PBEsol+U gives huntite-type NdAl3B4O12 a largest spin moment on one atom of 2.875 μB. HSE06 predicts that the CoCr2Se4 (1 1 0) surface (C2/m) (film 3.4 angstroms in thickness) has a largest spin moment on one atom of 3.217 μB. PBEsol predicts that the orthorhombic EuF3 (0 1 0) surface (film 10.5 angstroms in thickness) has a largest spin moment on one atom of 5.981 μB. optB88-vdW+U predicts that GdMnGe2O7 (Cmme) has a largest spin moment on one atom of 6.840 μB. HSE03 predicts that ScCo (Pm-3m) has a largest spin moment on one atom of 1.250 μB. HSE06 predicts that the (11-20) surface of TlCdCrCl6 (P312) (13.0 Å film) has a largest spin moment on one atom of 2.874 μB. HSE06 gives W2MoVTe8 (Imm2) (remark: doubtful) a largest spin moment on one atom of 1.771 μB. PBEsol predicts that an Ir-on-Nb substitution (Ir(Nb)) in monoclinic LaNbO4 (1 in every 4 substituted) (remark: doubtful: the result may have an error that comes from the set-up or the analysis) has a largest spin moment on one atom of 0.857 μB. PBEsol gives a F-on-O substitution (F(O)) (1-fold site) in RbInMo2O8 (P-3m1) (1 in every 24 substituted) (remark: doubtful: differences from other cells or methods may come from unequal k-meshes, smearings or other settings) a largest spin moment on one atom of 0.404 μB. r2SCAN-L gives MoO2 (Fm-3m) a largest spin moment on one atom of 1.816 μB. HSE06 predicts that MoGaO4 (I41md) has a largest spin moment on one atom of 0.900 μB. PBEsol predicts that a Li-on-Cu substitution (Li(Cu)) in Cu6MnO8 (I4/mmm) (1 in every 12 substituted) (remark: doubtful: the result may have an error that comes from the set-up or the analysis) has a largest spin moment on one atom of 3.077 μB.